Simulation summary

| crystal | space group | system | functional | remark | formation energy [eV/atom] | experimental value |
|---|---|---|---|---|---|---|
| WMoO6 | Cmm2 | started as Cmm2 (form 1) | RPBE | doubtful: it includes the strain energy of another functional's geometry | -1.93 | - |
| orthorhombic InB5N5P | Amm2, No. 38 | - | PBE+D3 | doubtful: it includes the strain energy of another functional's geometry | -0.40 | - |
| cubic SnFeIr2 | Fm-3m, No. 225 | - | LDA | - | 0.13 | - |
| hexagonal PbTaS2 | P63/mmc, No. 194 | - | r2SCAN+rVV10 | doubtful: it includes the strain energy of another functional's geometry | -1.07 | - |
| orthorhombic In2PbO4 | Ama2, No. 40 | - | PBE | doubtful: it includes the strain energy of another functional's geometry | -1.24 | - |
| cubic Ba4GeBr4 | P-43m, No. 215 | - | PBEsol | - | -1.54 | - |
| orthorhombic Al12MoWTa2 | Pmmm, No. 47 | - | PBEsol | - | -0.26 | - |
| monoclinic Sn2Cd3Pt3 | Pm, No. 6 | - | PBE | doubtful: it includes the strain energy of another functional's geometry | -0.27 | - |
| orthorhombic Pb2ZrTiO6 (lead zirconate titanate 50/50) | Amm2, No. 38 | - | PBEsol | doubtful: it includes the strain energy of another functional's geometry | -2.43 | - |
| monoclinic MoVZrSi6 | P2, No. 3 | - | rev-vdW-DF2 | doubtful: it includes the strain energy of another functional's geometry | -0.44 | - |
| rhombohedral CdSnO3 (cadmium metastannate) | R32, No. 155 | - | r²SCAN | - | -1.62 | - |
| rhombohedral NiRu | R-3m, No. 166 | - | revTPSS | doubtful: it includes the strain energy of another functional's geometry | 0.18 | - |
| hexagonal Hf5Si3 | P63/mcm, No. 193 | - | MACE-MPA-0 (machine-learned potential) | - | -0.74 | formation enthalpy -559 kJ/mol (298 K) |
| hexagonal MoP (molybdenum monophosphide) | P63/mmc, No. 194 | - | SevenNet-l3i5 (machine-learned potential) | - | -0.58 | - |
| tetragonal Ni2CoRuSi8 | P4/mmm, No. 123 | - | PET-OMat-S (machine-learned potential) | - | -0.39 | - |
| MnO2 | Pa-3 | spins ferromagnetic | rSCAN | doubtful: it includes the strain energy of another functional's geometry | -1.82 | MnO2 (phase not stated): formation enthalpy -520.1 kJ/mol (298 K) |
| trigonal HfSSe | P-3m1, No. 164 | - | PBE+D3(BJ) | - | -1.51 | - |
| monoclinic Sb4Ga4P5As3 | Cm, No. 8 | - | PET-OMat-S (machine-learned potential) | - | 0.01 | - |
| tetragonal Pt2BaTe3 | P41212, No. 92 | - | LDA | doubtful: it includes the strain energy of another functional's geometry | -0.58 | - |
| tetragonal CdTi2 | I4/mmm, No. 139 | - | PET-OMAD-S (machine-learned potential) | - | -0.11 | - |
| FeRuP | Amm2 | - | PBE | - | -0.40 | - |
| Zr2CoCu | Pm | - | PBE | doubtful: it includes the strain energy of another functional's geometry | -0.24 | - |
| rhombohedral Sn2CdMgO6 | R3, No. 146 | - | PBE | - | -1.75 | - |
| tetragonal NbTaP2 | P4/mmm, No. 123 | - | PET-OMAD-S (machine-learned potential) | - | -0.59 | - |